DFT results

PBEsol run on GaCa2Ge in Amm2 finished: enthalpy of formation = -0.63 eV/atom
r²SCAN+rVV10 run on Ti2CN in R-3m, at 10 GPa finished: atomic volume = 9.4 Å³ per atom
PBEsol run on Zr2Hf2C3N in R-3m finished: DOS within ~0.2 eV of E_F = 0.151 states/eV per atom
SevenNet-l3i5+D3(BJ) (machine-learned potential) run on In6AlAs4Sb3 in Imm2, +1% biaxial strain in the (001) plane finished: atomic volume = 30.6 Å³ per atom